DFT results

Within GGA-PBEsol, C2 Hf1 N2 Nb3 (P3m1, No. 156) (remark: without LO-TO splitting) is found to have a maximum zone-center phonon frequency (no LO-TO splitting) of 609 1/cm.
Heusler Ru2MnGa was studied in rev-vdW-DF2 (remark: not the ground state; without LO-TO splitting), where its maximum zone-center phonon frequency (no LO-TO splitting) equals 239 1/cm.
Within r2SCAN meta-GGA, Ge1 Hg2 P4 Sn1 (I-4, No. 82) (remark: without LO-TO splitting) is found to have a maximum zone-center phonon frequency (no LO-TO splitting) of 363 1/cm.
In1 Ir2 Sc1 (P4/mmm, No. 123) was studied in PET-OMat-S (machine-learned potential) (remark: without LO-TO splitting), where its maximum zone-center phonon frequency (no LO-TO splitting) equals 236 1/cm.
Within PET-OMat-S (machine-learned potential), Al5 N2 P2 Sb1 (R3m, No. 160) (remark: without LO-TO splitting) is found to have a maximum zone-center phonon frequency (no LO-TO splitting) of 693 1/cm.
Within r2SCAN meta-GGA, MgZrIrIn (F-43m) (+3% uniaxial strain along [110]) (remark: without LO-TO splitting) is found to have a maximum zone-center phonon frequency (no LO-TO splitting) of 299 1/cm.
Au2 Mg1 Sn2 Sr1 (P-3m1, No. 164) was studied in SevenNet-0 (machine-learned potential) (remark: without LO-TO splitting), where its maximum zone-center phonon frequency (no LO-TO splitting) equals 173 1/cm.
Within PET-OMat-S (machine-learned potential), Al2 La1 Pd4 Y1 (P-6m2, No. 187) (remark: without LO-TO splitting) is found to have a maximum zone-center phonon frequency (no LO-TO splitting) of 273 1/cm.